Computed values

Ru_Al at the Al3Sc(111)/α-quartz SiO2(0001) coincidence interface with O-terminated SiO2, one solute atom per 0.87 nm², matched at 3:4 surface cells, rotated by 30°, SiO2 strained by 1.7% and 1.7% / r2SCAN meta-GGA (remark: not checked against measurements; an idealized interface, with no sites tried inside the SiO2; the partner has distorted; a lower structure may exist; the solute relaxes over 1 Å off that site) / lowest segregation energy, referenced to a substitutional site in bulk Al3Sc (negative values favour segregation): -0.54 eV
Mn substituting for Sc at the Al3Sc(111)/N-terminated TiN(111) coincidence interface, substituting on the most open Sc site, one solute atom per 0.87 nm², matched at 1:4 surface cells, rotated by 0°, TiN strained by -3.4% and -3.4% / r2SCAN meta-GGA (remark: not checked against measurements; an idealized interface, with no sites tried inside the TiN) / bulk-to-segregation-site energy difference for the solute, substitutional in bulk Al3Sc as reference (negative = exothermic segregation): -0.28 eV
substitutional Ni on the Al sublattice at the Al3Sc(111)/bilayer graphene coincidence interface, substituting on the most open Al site, one solute atom per 0.87 nm², matched at 3:16 surface cells, rotated by 30°, graphene strained by 1.8% and 1.8% / r2SCAN+rVV10 (remark: not checked against measurements; an idealized interface, with no sites tried inside the graphene) / bulk-to-segregation-site energy difference for the solute, substitutional in bulk Al3Sc as reference (negative = exothermic segregation): 0.71 eV